First-principles data

Within ωB97X-D3(BJ), gaseous Ge(hmds)2⁻ (doublet, anion of: bis(bis(trimethylsilyl)amido)germanium) is found to have a Hirshfeld charge on the Ge atom of 0.03 e, a Hirshfeld charge on each bis(trimethylsilyl)amido ligand of -0.52 e, a Hirshfeld spin population on the Ge atom of 0.67, a lowest Hirshfeld spin population on one bis(trimethylsilyl)amido ligand of 0.15 and a highest Hirshfeld spin population on one bis(trimethylsilyl)amido ligand of 0.18.